When Ba2YS3 (No. 164) is calculated with PBEsol, the bulk modulus is 62 GPa.
When In2GaAl3Sb6 (No. 157) is calculated with SevenNet-l3i5 (machine-learned potential), the bulk modulus is 42 GPa.
We ran PET-OMat-S (machine-learned potential) on In2AlN2P (No. 156) and found that its bulk modulus is 98 GPa.
When Rb4Se3S (No. 156) is calculated with LDA, the bulk modulus is 18 GPa.
We ran PBEsol on Mg3Cd3S4Se2 (No. 99) and found that its bulk modulus is 76 GPa.
When CaPdZn6 (No. 123) is calculated with MACE-MPA-0 (machine-learned potential), the bulk modulus is 52 GPa.
We ran PBEsol on Co3GeAl2 (No. 123) and found that its bulk modulus is 191 GPa.
We ran PBEsol on ZrTiTa10 (No. 12) and found that its bulk modulus is 183 GPa.